DMAC on H-capped Ge(111) (one H per top Ge), coverage 0.80 per nm², intact by HSE06-D3//r²SCAN+rVV10 (remark: not checked against measurements) => adsorption energy (against half a free [AlMe2Cl]2 molecule) 0.04 eV
amorphous InGaZnO4, O atom (bonded to 1 In and 3 Ga; 2.56 Å from the defect) at interstitial H (charge -1; as H on metal; nearest metals In at 1.8 Å, In at 1.8 Å, Ga at 2.7 Å, Ga at 3.1 Å and In at 3.2 Å) by HSE06 on r²SCAN geometries (remark: such values missed their lab check; a learned potential made the glass; usually not the lowest form at this charge) => quadrupole coupling C_Q of ¹⁷O 1.97 MHz
free-standing (0001) film of 6 cation layers cut from layered hexagonal (P63/mmc) GaN, indexed on a 3.3 × 3.3 × 4.7 Å cell, bare by r²SCAN+rVV10 (remark: the same calculation in HSE06 missed its lab check; the k-mesh can miss a band edge) => ionisation energy (from the bulk band edge, mean of both faces) 5.00 eV
layer of atomic O on the Si-terminated TaSi2(10-12) surface, 4.9 O atoms/nm² by RPBE on rescaled rev-vdW-DF2 geometries (remark: the same calculation in rev-vdW-DF2 missed its lab check on pure metals) => mean adsorption energy per O atom (O taken from gaseous H2O minus H2, negative if exothermic) -1.04 eV
amorphous In-Ga-Zn-O (In:Ga:Zn = 3:1:1), O atom (bonded to 2 In, 1 Ga and 1 Zn; 3.78 Å from the defect) at interstitial H (charge +1; as a hydroxyl; nearest metals Zn at 2.4 Å, In at 2.6 Å, Ga at 2.7 Å, In at 3.1 Å and In at 3.1 Å) by LAK on r²SCAN geometries (remark: such values missed their lab check; a learned potential made the glass; the sign means little, as η is near 1) => quadrupole coupling C_Q of ¹⁷O 2.11 MHz
reactant complex of the gas-phase ligand exchange Rh(CH2CHCHCH2)Cp + AlH3 → RhH(CH2CHCHCH2) + AlH2Cp, singlet by ωB97X-D3(BJ) => Al-C distance (bond that the reaction forms) 3.42 Å, Al-C Mayer bond order (bond that the reaction forms) 0.05
α-cristobalite SiO2(101) with 4.9 single silanols per nm², reaction O-Sn(NMe2)3* + NH2 → O-Sn(NMe2)2(NMeCH2)* + NH3 (hydrogen abstraction by a radical; following O-H* + Sn(NMe2)4 → O-Sn(NMe2)3* + HNMe2; the grafted Sn is bonded to one O of the surface), 1.63 nm² cell by transition-state theory on HSE06-D3(BJ)//r²SCAN+rVV10 (remark: not checked against measurements; a lower path may exist; depends on whether the radical takes a hydrogen bond) => log10 of the rate of crossing the barrier in s⁻¹ (from the gas at 1 Torr, per free site, 100 °C) 3.6, log10 of the rate of crossing the barrier in s⁻¹ (from the gas at 1 Torr, per free site, 200 °C) 3.5, log10 of the rate of crossing the barrier in s⁻¹ (from the gas at 1 Torr, per free site, 300 °C) 3.5, log10 of the rate of crossing the barrier in s⁻¹ (from the gas at 1 Torr, per free site, 400 °C) 3.5
amorphous In-Ga-Zn-O (In:Ga:Zn = 1:3:2), O atom (bonded to 3 In and 1 Zn at 1.92 to 2.25 Å), defect-free, quenched sample 5 by HSE06 on r²SCAN geometries (remark: such values missed their lab check; a learned potential made the glass) => quadrupole coupling C_Q of ¹⁷O 1.47 MHz
Cu(111) (clean surface), reaction [C5H7O2]* + Hf(NEtMe)4 → NEtMe* + [C5H7O2]Hf(NEtMe)3* (Hf(NEtMe)4 = tetrakis(ethylmethylamido)hafnium) at a full inhibitor layer of acetylacetone (enol) (bound by Hacac → C5H7O2* + ½ H2; 2.7 per nm²), 1.48 nm² cell by optB88-vdW//r²SCAN+rVV10 (remark: not checked against measurements) => reaction energy (from the separated reactants to the adsorbed products) -0.78 eV
gaseous Zn(CH2Ph)Cl, name: (benzyl)chlorozinc by ωB97X-D3(BJ) => zero-point energy 3.275 eV
reaction Al(CH3)2(Cp)* → Al(CH3)2* + (Cp)* on Al-terminated θ-CuAl2(001) by harmonic transition-state theory on optB88-vdW//rev-vdW-DF2 (remark: the same calculation in rev-vdW-DF2 missed its lab check on barriers; DFT didn't follow the whole path) => log10 of the forward rate constant in s⁻¹ (200 °C) 12.0, log10 of the forward rate constant in s⁻¹ (300 °C) 12.1, log10 of the forward rate constant in s⁻¹ (400 °C) 12.2, log10 of the backward rate constant in s⁻¹ (300 °C, per site at unit coverages) 8.4, log10 of the reaction probability per collision from the gas (300 °C) 0.0
α-quartz germanium dioxide in P3₁21, Ta interstitial by DFT-r2SCAN (remark: the spin is unsure; a lower state may be missing; the guest may have taken a host atom's site) => unpaired electrons (charge +4) 1, unpaired electrons (charge +3) 0.0, unpaired electrons (charge +1) 0.0, local moment on the Ta atom (charge +4, in its PAW sphere) 0.03 μB
V–Pb pair (neutral atoms, isolated), lowest electronic state found, classical scattering by the repulsive part of the potential, by centre-of-mass energy by scalar-relativistic ωB97M-V (remark: not checked against measurements) => momentum-transfer cross section (at 100 eV) 4.93 Å², momentum-transfer cross section (at 300 eV) 3.02 Å², momentum-transfer cross section (at 1000 eV) 1.64 Å², momentum-transfer cross section (at 3000 eV) 0.882 Å²
SrTiO₃ in the perovskite structure with 1 La and 1 Al substituting for Sr and Ti, respectively, per 4 f.u., lowest arrangement found, (001) film at +1% biaxial strain, space group P1, pseudocubic axes a ≤ b by DFT (LDA) (remark: not checked against measurements; for one orientation of the dopants) => lattice constant a 3.864 Å, lattice constant b 3.864 Å, lattice constant c 3.808 Å, volume per formula unit 56.85 Å³, mean bond angle at the anions that join octahedra 168.9 degrees, largest deviation of a cell angle from 90° 0.2 degrees
an isolated pair of neutral O and Cd atoms, lowest electronic state found, relative to the separate atoms by scalar-relativistic MP2 (remark: not checked against measurements) => interaction energy (0.2 Å apart) 7265.9 eV, interaction energy (0.25 Å apart) 4498.6 eV, interaction energy (0.3 Å apart) 2936.7 eV, interaction energy (0.35 Å apart) 2018.6 eV, interaction energy (0.4 Å apart) 1447.7 eV, interaction energy (0.45 Å apart) 1061.2 eV
non-crystalline HfO₂ carrying 6.7 OH per nm² of surface, Cl atom (in Cl3Hf; bonded to Hf; one of 2 alike) of the adsorbed product of the step O-H* + HfCl4 → O-HfCl3* + HCl, coverage 0.84 per nm² by PBEsol ΔSCF on r²SCAN+rVV10 geometries (remark: not checked against measurements; one small patch, and a learned potential made the glass; the product may have lower forms) => core-level Cl 2p3/2 binding-energy shift (relative to Cl bonded to Hf in gaseous HfCl4) -3.00 eV
amorphous In-Ga-Zn oxide (In:Ga:Zn = 5:1:3), O atom (of those within 4 Å) whose 1s level changes most at an O vacancy holding one H (charge -1; with two electrons trapped on metals) by LAK ΔSCF on r²SCAN geometries (remark: not checked against measurements; a learned potential made the glass; most sites may ionize in a larger cell; most sites are probably less stable than at charge +1) => scatter (1σ) of the core-level O 1s binding-energy shift (over 6 sites) 0.50 eV
freestanding (111)-oriented ZrO₂ thin film 5 cation layers thick, cut from the ferroelectric orthorhombic Pca2_1 phase, polar axis c, with 5 H2O taken up on each face per 46 Å² cell by r²SCAN on r²SCAN+rVV10 geometries (remark: not checked against measurements; includes the effect of the field from its faces' net charge) => excess energy per surface area (mean of both faces, relative to the crystal and free H2O at 0 K) -0.437 J/m², energy relative to the bulk monoclinic (P21/c) phase and free H2O at 0 K -75.0 meV per cation
lone rhodium adatom at a B step on Rh(111) whose edge has ruthenium in every second site by r²SCAN+rVV10 (remark: this method missed its lab check on barriers; the program warned about an electronic state; the slab's magnetism may be an artefact; the added element's arrangement is assumed) => hopping barrier along the step's foot 0.703 eV, barrier for descending the step by a hop, from its upper edge 0.284 eV, Ehrlich-Schwoebel barrier by a hop (descent saddle less terrace saddle) 0.050 eV
cleavage of oxygen from surface-bound MoOCl₄, with MoCl₄ and O both staying adsorbed, on Mo₅Si₃(110) terminated by silicon by r²SCAN+rVV10//rev-vdW-DF2 (remark: this method puts whole depositions too far uphill; a bond is so stretched that an adsorbate may be little more than its pieces) => reaction energy (each species adsorbed separately) -1.07 eV
wurtzite AlN with Zn on 6.25% of the cation sites and W on 2.08% of the cation sites, stress-free, one quasi-random Al44Zn3WN48 cell, uniform polarization reversal through the layered hexagonal structure by DFT (LDA) (remark: the same calculation in r2SCAN+rVV10 missed its lab check; real films switch at far lower fields) => intrinsic coercive field from the path's steepest slope (forward) 24.3 MV/cm, intrinsic coercive field from the path's steepest slope (backward) 25.2 MV/cm
ZrO₂ on Al₂O₃ (both amorphous), Al atom (bonded to 4 O at 1.78 to 1.92 Å; 2.1 Å from the defect's centre; 0.1 Å into the amorphous Al2O3 from the interface) at an O vacancy (charge +2; 0.6 Å into the amorphous ZrO2 from the interface) in a stack by r²SCAN ΔSCF on HSE06 geometries (remark: atoms' shifts narrowly missed their lab check; one small model of the interface; includes a wider rearrangement of the stack; the frozen core made Al's shifts 12% off in test molecules) => core-level Al 2p binding-energy shift (relative to the same atom without the defect) 0.84 eV
an O vacancy near the interface of amorphous Al2O3 on amorphous SiO2, 3.0 Å into the amorphous SiO2 from interface 2, at a site bonded to 2 Si, Fermi level at the VBM of amorphous Al2O3, against O2 molecules by DFT-r2SCAN (remark: one site in one model; not converged with the cell's size; not checked against measurements) => formation energy (charge +2) 2.89 eV
Ru(0001) surface step *Ru(acac)2 + *O → *Ru(CH₃C(O)CHC(CH₂)O)(acac) + *OH, acac: acetylacetonate by harmonic transition-state theory on rev-vdW-DF2 (remark: this method missed its lab check on barriers) => log10 of the forward rate constant in s⁻¹ (200 °C, per site at unit coverages) 2.9, log10 of the forward rate constant in s⁻¹ (300 °C, per site at unit coverages) 4.9, log10 of the forward rate constant in s⁻¹ (400 °C, per site at unit coverages) 6.3, log10 of the backward rate constant in s⁻¹ (300 °C, per site at unit coverages) 4.4